First-principles data

ωB97M-V//r2SCAN+rVV10 gives H2 adsorbed on a full inhibitor layer of acetic acid (bound by AcOH + OH* → C2H3O2* + H2O; 3.4 per nm²) on amorphous SiO2 surface with an OH density of 4.1 nm⁻² (supercell area of 1.45 nm²) (remark: r2SCAN+rVV10 missed its lab check on layers' densities and losses; one patch of a glass that a learned potential made; the slab has a lower form) a non-dissociative adsorption energy (negative if bound) of -0.12 eV.
LAK on r2SCAN geometries gives an O atom (bonded to 1 In, 1 Ga and 1 Zn; to 1 In, 1 Ga and 2 Zn without the defect; 3.59 Å from the defect) at interstitial H (charge -1; as a hydroxyl; nearest metals Ga at 2.4 Å, Zn at 2.6 Å, Ga at 2.6 Å, In at 2.7 Å and In at 2.9 Å) in amorphous InGaZnO4 quenched at 3 K/ps (remark: such values missed their lab check; a learned potential made the glass; metals trap two of the electrons, and in HSE06 such forms are almost never as stable as charge +1; includes a lasting rearrangement of the glass) a C_Q (e²qQ/h) of ¹⁷O of 3.80 MHz.
transition-state theory on rev-vdW-DF2//r2SCAN+rVV10 predicts that the reaction AlMe2(OiPr) → AlMe(OiPr)* + Me* (AlMe2(OiPr) = isopropoxodimethylaluminium) at a full inhibitor layer of (dimethylamino)trimethylsilane (bound by SiMe3(NMe2) → SiC5H14N* + ½ H2; 1.9 per nm²), less one molecule per cell, on bare Ru(0001) (1.57 nm² cell, gas at 10 Pa) (remark: not checked against measurements; an unconfirmed saddle; with estimated vibrations) has a log₁₀ of the net reaction rate per surface site (s⁻¹) at 150 °C, side reactions ignored of 4.4, a log₁₀ of the net reaction rate per surface site (s⁻¹) at 250 °C, side reactions ignored of 4.3 and a log₁₀ of the net reaction rate per surface site (s⁻¹) at 350 °C, side reactions ignored of 4.2.
harmonic transition-state theory on optB88-vdW//rev-vdW-DF2 predicts that the surface reaction CHCHCHCHCHO(ads) + O(ads) → CHCHCHCHCO(ads) + OH(ads) on Co(0001) (remark: the same calculation in rev-vdW-DF2 missed its lab check on barriers) has a log₁₀(k_1/s⁻¹), forward step, per site with θ = 1 for each adsorbed reactant, T = 200 °C of 1.8, a log₁₀(k_1/s⁻¹), forward step, per site with θ = 1 for each adsorbed reactant, T = 300 °C of 3.8, a log₁₀(k_1/s⁻¹), forward step, per site with θ = 1 for each adsorbed reactant, T = 400 °C of 5.2 and a log10 of the reverse reaction rate per site in s⁻¹ at unit coverages and 300 °C of 4.7.
transition-state theory on rev-vdW-DF2//r2SCAN+rVV10 predicts that the reaction Mo(NMe2)4 → C8H23MoN4* + H* (by C-H scission; Mo(NMe2)4 = tetrakis(dimethylamido)molybdenum) at a full inhibitor layer of butanethiol (bound by BuSH → C4H9S* + ½ H2; 5.9 per nm²), less one molecule per cell, on bare molybdenum(110) (at a gas pressure of 10 Pa, in a 1.54 nm² simulation cell) (remark: not checked against measurements; a higher saddle may lie on the way; a product has no bond to the surface, and might desorb; an unconfirmed saddle; with estimated vibrations) has a log10 k_r (reverse reaction, k_r in s⁻¹) at 250 °C of -10.5.
r2SCAN+rVV10 predicts that a free-standing (-101) slab of monoclinic (P21/c) HfO2 with 10 cation layers (unpassivated) (remark: not checked against measurements) has an avg. cation Bader charge, cation layer no. 1 from surface, avg. of both faces of 2.58 e, an avg. cation Bader charge, cation layer no. 2 from surface, avg. of both faces of 2.65 e, an avg. cation Bader charge, cation layer no. 3 from surface, avg. of both faces of 2.65 e, an avg. cation Bader charge, cation layer no. 4 from surface, avg. of both faces of 2.65 e and an avg. cation Bader charge, cation layer no. 5 from surface, avg. of both faces of 2.65 e.
r2SCAN on r2SCAN+rVV10 geometries gives a slab model of the tetragonal ZrO2 (001) surface (P42/nmc, free-standing, 6 cation layers) (planes indexed using lattice constants 3.6, 3.6, 5.2 Å, after adsorption of 3 H2O on each face of the 26 Å² cell) (remark: not checked against measurements; the film left that phase as it relaxed, and what it became depends on the search; some molecules are loosely bound and turn easily; sensitive to the arrangement of H) an absolute difference in E_vac between the top and bottom surfaces of 0.20 eV.